DFT-LDA gives ZrMnPt2 (I-4m2) (parallel spin alignment) a density of states within about 0.4 eV of the Fermi level of 0.553 states/eV per atom, a spin polarisation near the Fermi level of -40.87 % and a largest spin moment on one atom of 3.193 μB.